First-principles data

rock-salt InN; LDA; Poisson's ratio (Voigt–Reuss–Hill average) 0.249; polycrystalline P-wave velocity 6.166 km/s; transverse elastic wave velocity in the polycrystal 3.565 km/s; θD^el 508.6 K; vs lab value: InN (P63mc): Debye temperature = 660 K (298 K)
hexagonal BaVSe3, +1.5% biaxial strain in the (0001) plane; PBE; strain along the (0001) plane normal -0.840 %
RuIr (P-6m2), -1% biaxial strain in the (0001) plane; PBEsol; lattice parameter a 2.681 Å; lattice constant c 4.331 Å; ρ 18.07 g/cm^3; avg. NN distance rNN 2.662 Å; shortest center-to-vertex distance in the Ru coordination polyhedron 2.662 Å; first-shell Ru bond distance (max.) 2.681 Å
LuAlO3 (P63/mmc), -0.5% biaxial strain in the (10-10) plane; PBE; theoretical VBM–CBM gap 3.6 eV
SnSi3O8 (P3m1); r2SCAN (remark: doubtful: it includes the strain energy of another functional's geometry); formation energy per atom -2.6 eV per atom
BaSrHf2O6 (P4/mmm), -1% biaxial strain in the (001) plane; revTPSS (remark: doubtful); hole effective mass (harmonic mean over directions) 1.202 m0
B1 CrN, -3% uniaxial strain along [111], other dimensions held; PBE (remark: not the ground state; doubtful); strain-induced change in total energy 7.585 meV atom⁻¹
MnSe (Fm-3m); r2SCAN; electronic DOS in a window of about ±0.2 eV centered on the Fermi energy 0.073 states/eV per atom; spin polarization ratio near the Fermi energy 19.62 %; maximum spin magnetic moment on a single atom 4.530 μ_B